Simulation summary

Within SevenNet-l3i5 (machine-learned potential), Ag5AuO4 (C2/m) (remark: doubtful: it relaxed to a cell whose proportions differ from the given one's by over 8%) is found to have a S-wave velocity of the polycrystalline material of 0.850 km s⁻¹ and a Debye temperature from elastic constants of 109.5 K.

PbSb2S4 (R-3m, No. 166) was studied in sX-LDA, where its computed energy band gap equals 0.69 eV. When PbSb2S4 (zinkenite, F5_6 orthorhombic, Pnma) is measured, the band gap is 1.38 eV (77 K, photoconductivity spectra).